Computed values

Formula & Case & Method & Remark & Initial-state Zn 1s binding-energy shift (relative to its element's mean in the defect-free film) [eV] & Initial-state Zn 1s binding-energy shift (relative to the same atom without the defect) [eV] \\
\hline
amorphous In-Ga-Zn oxide (In:Ga:Zn = 2:1:3) & Zn atom (bonded to 4 O; 3.50 Å from the defect) at an O vacancy holding one H (charge -1; as H on metal; the missing O was bonded to 2 In and 1 Ga; nearest metals In at 1.9 Å, Ga at 1.9 Å, In at 2.4 Å, Zn at 2.6 Å and Zn at 3.3 Å) & DFT-r2SCAN & not checked against measurements; a learned potential made the glass; it may ionize in a larger cell; metals trap two of the electrons, and in HSE06 such forms are almost never as stable as charge +1; without the cell's charged background, about 0.2 eV higher per unit of positive charge; with the core hole its sign may differ & -0.14 & -0.30 \\
amorphous ternary oxide containing gallium and zinc in a mole ratio of 1 to 2 & Zn atom (bonded to 4 O; 3.82 Å from the defect) at an O vacancy (charge 0; the missing O was bonded to 2 Ga and 2 Zn; nearest metals Ga at 1.5 Å, Zn at 1.5 Å, Ga at 1.9 Å, Zn at 2.9 Å and Ga at 3.5 Å) & DFT-r2SCAN & not checked against measurements; a learned potential made the glass; with the core hole its sign may differ & 0.00 & -0.12 \\
amorphous ternary oxide containing indium and zinc in a mole ratio of 1 to 5 & Zn atom (bonded to 4 O; 2.92 Å from the defect) at interstitial H (charge -1; as H on metal; nearest metals In at 1.8 Å, Zn at 2.7 Å, In at 2.8 Å, Zn at 2.9 Å and Zn at 2.9 Å) & DFT-r2SCAN & not checked against measurements; a learned potential made the glass; usually not the lowest form at this charge; includes a lasting rearrangement of the glass; without the cell's charged background, about 0.2 eV higher per unit of positive charge; with the core hole its sign may differ & 0.26 & 0.00 \\
amorphous ternary oxide containing indium and zinc in a mole ratio of 1 to 3 & Zn atom (bonded to 4 O; 3.05 Å from the defect) at interstitial H (charge -1; as a hydroxyl; nearest metals Zn at 2.4 Å, Zn at 2.4 Å, Zn at 2.7 Å, Zn at 2.8 Å and Zn at 2.9 Å) & DFT-r2SCAN & not checked against measurements; a learned potential made the glass; it may ionize in a larger cell; metals trap two of the electrons, and in HSE06 such forms are almost never as stable as charge +1; includes a lasting rearrangement of the glass; without the cell's charged background, about 0.2 eV higher per unit of positive charge; with the core hole its sign may differ & 0.09 & -0.29 \\
amorphous ternary oxide containing gallium and zinc in a mole ratio of 1 to 5 & Zn atom (bonded to 4 O; 3.13 Å from the defect) at interstitial H (charge +1; as a hydroxyl; nearest metals Zn at 2.4 Å, Zn at 2.6 Å, Zn at 3.1 Å, Ga at 3.1 Å and Zn at 3.1 Å) & DFT-r2SCAN & not checked against measurements; a learned potential made the glass; without the cell's charged background, about 0.2 eV higher per unit of positive charge; with the core hole its sign may differ & 0.29 & 0.24 \\